First-principles data

Si3N4 on Si(001), N atom (bonded to 3 Si at 1.74 to 1.79 Å; 2.7 Å from the defect's centre; 0.4 Å into the Si from the interface) at an N vacancy with added 2 F (charge 0; spin moment 1 μB; at the interface) in a stack | PBEsol ΔSCF on HSE06 geometries (remark: atoms' shifts narrowly missed their lab check; one small model of the interface; includes this model's interface dipole) | initial-state part of the N 1s shift (relative to the mean line inside the amorphous Si3N4 without the defect) 0.24 eV | final-state (screening) part of the N 1s shift (relative to the mean line inside the amorphous Si3N4 without the defect) -0.55 eV
bare TiN(100), N atom (in C4H12NSi; bonded to 2 C and Si, and to Ti of the surface) of the adsorbed product of the step SiH2(NEt2)2 → SiH2(NEt2)* + NEt2*, coverage 0.86 per nm² | r2SCAN ΔSCF on r2SCAN+rVV10 geometries (remark: its lab check passed, but had no case like this; the program warned about the relaxation's electronic state; the product may have lower forms) | initial-state part of the N 1s shift (relative to the substrate's own line) 1.34 eV
amorphous SiO2 surface at a coverage of 4.1 OH per nm², N atom (in C12H33HfN4; bonded to 2 C and Hf; one of 3 alike) of reacted Hf(NEtMe)4 (turned into C12H33HfN4 (with H from the slab, on O)), coverage 0.69 per nm² | r2SCAN ΔSCF on r2SCAN+rVV10 geometries (remark: not checked against measurements; one small patch, and a learned potential made the glass; the surface is metastable, as it has a lower form; other products may be lower) | initial-state part of the N 1s shift (relative to N bonded to 2 C and Hf in gaseous Hf(NEtMe)4) -0.08 eV
bare GaN(10-10), surface N atom (bonded to 3 Ga, and to O of the adsorbate; 0.1 Å below the adsorbate-free surface's top heavy atom) beside reacted RuO4 (split into O3Ru (on Ga and N) and O (on Ga)), coverage 1.01 per nm² | r2SCAN ΔSCF on r2SCAN+rVV10 geometries (remark: its lab check passed, but had no case like this; other products may be lower) | initial-state part of the N 1s shift (relative to the substrate's own line) 1.74 eV